DFT results

* BH₂N(C(CH₃)(NCH₃))(CH₃)* → Me-amd* + BH₂* on the Ru(101̄5) surface, Me-amd: N,N'-dimethylacetamidinate: optB88-vdW//rev-vdW-DF2 (remark: the same calculation in rev-vdW-DF2 missed its lab check; a lower, chelated state may have been missed) activation barrier relative to the adsorbed reactant 0.77 eV